Computed values

Within HSE06, Y2O2(O2) [C2/m] (temperature: 300) is found to have a lattice thermal conductivity along the most conductive direction at room temperature from the Boltzmann transport equation with HSE06 of 17.86 W/m-K, a mean phonon thermal conductivity κph at room temperature for isotopically pure material (Boltzmann transport, HSE06) of 16.94 W/m-K, a 4ph share of the total scattering rate of heat-carrying phonons at room temperature (HSE06 phonon BTE) of 3.3 %, a mean free path above which phonons carry half of the heat at room temperature (Boltzmann transport, HSE06) of 43.2 nm, a κL along a at room temperature (HSE06, BTE) of 17.56 W/m-K and a κph,b (300 K, HSE06 BTE) of 17.82 W/m-K.
Within r2SCAN, Zr5Sb3N [P63/mcm] is found to have a magnetic moment of 0.00 μB per atom.
Within r2SCAN+rVV10, BaCaZn [P4/nmm] is found to have an average volume per atom of 35.4 A^3/atom.
LaHBr2 [P63/mmc] (temperature: 300, mass of: H, mass: 6.0) was studied in Boltzmann equation in r2SCAN+rVV10, with H's mass set to 6, where its relative coherence contribution to the lattice thermal conductivity at room temperature (BTE, r2SCAN, one element's mass changed) equals 0.63 %, its four-phonon scattering fraction for heat-carrying modes at room temperature from the Boltzmann transport equation with r2SCAN and an altered atomic mass for one element equals 11.0 %, its Λ50 at room temperature (phonon BTE, r2SCAN, mass of one element changed) equals 35.6 nm, its lattice thermal conductivity along the a axis at room temperature from the Boltzmann transport equation in r2SCAN with the atomic mass of one element changed equals 8.77 W/m-K, its κL along b at room temperature (r2SCAN, phonon BTE, modified mass for one element) equals 8.77 W/m-K and its lattice thermal conductivity along the c axis at room temperature (BTE, r2SCAN, one element's mass modified) equals 1.22 W/m-K.
Y2NiZnSi2 [Pmm2] was studied in r2SCAN, where its heat of formation equals -0.78 eV per atom.
Within r2SCAN, a (121)-oriented TaMo3 surface [Immm] is found to have an E_vac − EF of 3.90 eV.
Within r2SCAN, AgZn3 [P63/mmc] is found to have a density ρ of 8.54 g/cm^3, an energy relative to the most stable decomposition products of 8 meV/atom, a cohesive energy Ec of 1.85 eV per atom and a density of states at the Fermi energy of 0.21 per eV per atom.
CsSmO2 [P63/mmc] was studied in r2SCAN, where its density ρ equals 6.68 g/cm^3 and its energy relative to the most stable decomposition products equals -59 meV/atom.
MgHg2CdTe4 [I-42m] was studied in r2SCAN, where its shear modulus μ equals 14 GPa and its Young's modulus of elasticity equals 37 GPa.
a (10-13)-oriented ZrNi3Ga2 surface [P63/mmc] was studied in r2SCAN, where its E_vac − EF equals 4.12 eV.
Within r2SCAN-L, CdSnF6 [R-3] is found to have a volume dependence of ¹⁹F nuclear shielding, Δσ/(ΔV/V) of 0.69 ppm per % and a largest NMR shielding tensor span among fluorine-19 sites of 109 ppm.
Within r2SCAN+rVV10, RbZnScTe3 [Cmcm] is found to have a magnetic moment of 0.00 μB per atom.